| Compound | Case | Theory | Remark | Solution energy (taking up bixbyite Dy2O3 and giving off rutile TiO2) [eV per Dy] | Change in the vacuum level difference across the slab relative to the undoped slab (surface closer to the dopants minus surface farther away) [eV] |
|---|---|---|---|---|---|
| unsupported (110) slab of rutile TiO2 (space group P42/mnm) containing 6 cation layers | 2×1 supercell, non-passivated, 2 Dy_Ti and 1 V_O in each 38 Å² cell, dopants placed in the outermost cation layer | r²SCAN on r²SCAN+rVV10 geometries | not checked against measurements; includes a lasting rearrangement of the host | 0.380 | -0.51 |